1. orthorhombic BaAc2O4 [Cmcm, #63]: r2SCAN magnetic moment 0.00 μB/atom
2. tetragonal Sr3B2N4 [I4/mmm, #139]: r2SCAN magnetic moment 0.00 μB/atom
3. TaMoC [C2/m]: r2SCAN magnetic moment 0.00 μB/atom
4. tetragonal Cs2K5SbTe2 [I4/mmm, #139]: HSE06+D3 magnetic moment 0.00 μB/atom
5. orthorhombic ordered In0.25Al0.75P [Pmc21, #26]: r2SCAN magnetic moment 0.00 μB/atom
6. tetragonal NaAcOTe [P4/nmm, #129]: r²SCAN+rVV10 magnetic moment 0.00 μB/atom
7. cotunnite-type CaH2 [Pnma]: r2SCAN magnetic moment 0.00 μB/atom
8. monoclinic Ti16Os16Ir16Ga15Ge [Cm, #8]: r2SCAN (remark: the magnetic order is undecided) magnetic moment 0.01 μB/atom
9. Sc2TaC2Br [R-3m]: r2SCAN magnetic moment 0.00 μB/atom
10. cubic Tl4TiS4 [P-43m, #215]: r²SCAN+rVV10 magnetic moment 0.00 μB/atom
11. cubic NiCuBi [Fm-3m, #225]: r²SCAN+rVV10 magnetic moment 0.00 μB/atom
12. CdSnAs2 [Cmmm]: r²SCAN+rVV10 magnetic moment 0.00 μB/atom